DFT results

Q: What does optB88-vdW//rev-vdW-DF2 give for the surface reaction CH2CNC_ads → CH2C_ads + CN_ads over Ir(111) (remark: not checked against measurements)?
A: The ΔE_r (each adsorbed species calculated separately) is -0.49 eV.

Q: What does optB88-vdW//rev-vdW-DF2 give for the reaction AlH2(N(CH3)3)* → AlH(N(CH3)3)* + H* on Al/Ir-terminated IrAl(110) (remark: this method puts whole depositions too far uphill; a bond is so stretched that an adsorbate may be little more than its pieces)?
A: The ΔE_r (each adsorbed species calculated separately) is -0.06 eV.

Q: What does rev-vdW-DF2 give for the reaction CH3CHCHC* → CH2CHCHC* + H* on Al/Rh-terminated RhAl(110) (remark: not checked against measurements)?
A: The ΔE_r (each adsorbed species calculated separately) is 0.03 eV.

Q: What does RPBE//r2SCAN+rVV10 give for the reaction HfCp(NMe2)3 → Hf(C5H5)(NMe2)2* + NMe2* (HfCp(NMe2)3 = (cyclopentadienyl)tris(dimethylamido)hafnium) on H-terminated Ru(0001) with one H atom in every fcc hollow (1.01 nm² cell) (remark: not checked against measurements)?
A: The adsorbed-product state energy with respect to the isolated reactants is 2.90 eV.

Task: estimate the HSE06-D3(BJ)//r2SCAN+rVV10 with a ωB97M-V cluster correction result for the etch step (*Ge)(*Si)SiF2 + F(g) → (*Ge)SiF3 + *Si• (F• breaking the Si-Si back bond; once the site has reacted with 1 F2) on Si0.5Ge0.5(100)-(2×1) with its dimer atoms each bearing one F (at a site where one Si atom starts bonded to F at 1.59, F at 1.59, Si at 2.34, Ge at 2.38 Å, 1.22 nm² cell) (remark: not checked against measurements; one random arrangement of the alloy; the path was followed in a higher electronic state).
Answer: E(product) − E(separated reactants) -3.92 eV

Task: estimate the optB88-vdW//r2SCAN+rVV10 result for the reaction O-H* + SiMe3(NMe2) → O-SiMe3* + HNMe2 (SiMe3(NMe2) = (dimethylamino)trimethylsilane) on amorphous Ta2O5 with 4.7 OH/nm² (1.27 nm² cell) (remark: not checked against measurements; one patch of a glass that a learned potential made; the slab has a lower form).
Answer: adsorbed-product state energy with respect to the isolated reactants -1.71 eV, overall reaction energy, separated reactants to separated products -1.15 eV and desorption energy of the gaseous by-product 0.55 eV

Q: What does RPBE//rev-vdW-DF2 give for CH3CHNCH3_ad → CH3CNCH3_ad + H_ad on IrSi (011) (Si-terminated, axes b < a < c) (remark: not checked against measurements)?
A: The ΔE_r (each adsorbed species calculated separately) is -0.25 eV.

Q: What does rev-vdW-DF2//r2SCAN+rVV10 give for the reaction O-H* + Mo(PhEt)2 → O-Mo(PhEt)(PhEt·H)* (Mo(PhEt)2 = bis(ethylbenzene)molybdenum) at a full inhibitor layer of (dimethylamino)trimethylsilane (bound by SiMe3(NMe2) + H* → SiC3H9* + C2H7N; 2.8 per nm²), less one molecule per cell, on amorphous SiO2 with 4.1 OH per nm² (1.45 nm² cell) (remark: not checked against measurements; one patch of a glass that a learned potential made; the slab has a lower form)?
A: The adsorbed-product state energy with respect to the isolated reactants is 0.14 eV.

Task: estimate the RPBE//rev-vdW-DF2 result for the reaction Ru(C2H5)F4* → RuF4* + C2H5* on Al-terminated RuAl(100) (remark: this method puts whole depositions too far uphill).
Answer: ΔE_r (each adsorbed species calculated separately) -0.17 eV

Q: What does RPBE//rev-vdW-DF2 give for the reaction Pt(acac)* → Pt* + acac* on Pt(111) (acac: acetylacetonate) (remark: this method puts whole depositions too far uphill)?
A: The ΔE_r (each adsorbed species calculated separately) is 1.42 eV.

Task: estimate the rev-vdW-DF2//r2SCAN+rVV10 result for the reaction MoCl5 → MoCl4* + Cl* at a full inhibitor layer of hexanethiol (bound by HexSH → C6H13* + S* + ½ H2; 2.6 per nm²) on bare Mo(110) (1.54 nm² cell) (remark: not checked against measurements; its electronic state is in doubt; other bonds change too; the inhibitors move aside, over an unknown barrier).
Answer: adsorbed-product state energy with respect to the isolated reactants -2.79 eV

Task: estimate the rev-vdW-DF2 on r2SCAN+rVV10 geometries result for the reaction Si-C + H2O → Si-OH + H-C of one molecule with one Si-C bond in a-SiCN:H (21 at.% H, Si46N32C26H28) (at one 1.92 Å bond picked for a low transition state, with the attacked Si bonded to 2 N and 2 C, and the leaving C to 1 H and 3 Si at angles of 84°, 111° and 113° to the bond) (remark: the same calculation in r2SCAN+rVV10 missed its lab check on reaction energies; the glass is a bond-switching model; this glass's gap and easiest reactions may be those of defects; counted from a lower form of the glass).
Answer: energy of reaction from the separated gas molecule and glass, negative when energetically favored -1.41 eV

Q: What does RPBE//r2SCAN+rVV10 give for the etch step (*N)2(*NH)Si(NH2) + HF(g) → (*N)2(*NH)SiF + NH3(g) (HF replacing NH2) on amorphous Si3N4 surface terminated with 4.3 NH2 and 4.3 NH per nm² (at the Si that starts bonded to N at 1.71, N at 1.71, N at 1.81 and N at 1.85 Å, whose 1.71 Å bond breaks, 1.16 nm² cell) (remark: not checked against measurements; its edge-sharing tetrahedra may be unusually reactive; one patch of a glass that a learned potential made; one site of one small amorphous model; other bonds change too; the surface is metastable, as it has a lower form)?
A: The overall reaction energy (isolated reactants to isolated products) is -1.44 eV, the reaction energy from separated reactants to adsorbed products is -1.65 eV and the desorption energy of the gas-phase product is 0.21 eV.

Q: What does rev-vdW-DF2//r2SCAN+rVV10 give for the reaction [C4H9S]* + MoOCl4 → Cl* + [C4H9S]MoOCl3* at a full inhibitor layer of butanethiol (bound by BuSH → C4H9S* + ½ H2; 5.6 per nm²), less one molecule per cell, on bare TiN(100) (1.78 nm² cell) (remark: not checked against measurements; other bonds change too; the reference layer relaxed to a lower form)?
A: The overall reaction energy, separated reactants to separated products is 0.40 eV.

Q: What does RPBE//rev-vdW-DF2 give for CH3C(CH2)NCHCNC* → CH3C(CH2)NCHC* + CN* on Ni-terminated δ-Ni2Si(100) (b < a < c) (remark: not checked against measurements; the surface itself rearranges)?
A: The ΔE_r (each adsorbed species calculated separately) is -0.35 eV.

Q: What does optB88-vdW//r2SCAN+rVV10 give for the reaction SiH3(nBu) → C4H11Si* + H* (by C-H scission; SiH3(nBu) = butylsilane) on clean W(110) (1.13 nm² cell) (remark: not checked against measurements)?
A: The adsorbed-product state energy with respect to the isolated reactants is -2.61 eV.